DFT results

compound; symmetry; theory; mean distance from the Se site to its 6 nearest neighbours [Å]
SnGe3Se4; Pm, monoclinic; DFT-PBEsol; 2.856